Calculated properties

TaHfN2 in Pbcm, No. 57 | r2SCAN | electrons per atom (filled shells, Hf 5d): 2.5 | band centre from the Fermi level (filled shells, Hf 5d): -4.38 eV | electrons per atom (filled shells, Ta 5d): 3.3 | band centre from the Fermi level (filled shells, Ta 5d): -4.17 eV | electrons per atom (filled shells, N 2p): 4.1 | band centre from the Fermi level (filled shells, N 2p): -5.77 eV
Cd2Cs3Br7 in I4/mmm, No. 139 | r2SCAN+rVV10 | electrons per atom (filled shells, Cs 5p): 6.0 | band centre from the valence band top (filled shells, Cs 5p): -6.53 eV | electrons per atom (filled shells, Cd 4d): 10 | band centre from the valence band top (filled shells, Cd 4d): -7.17 eV | electrons per atom (filled shells, Br 4p): 5.7 | band centre from the valence band top (filled shells, Br 4p): -1.07 eV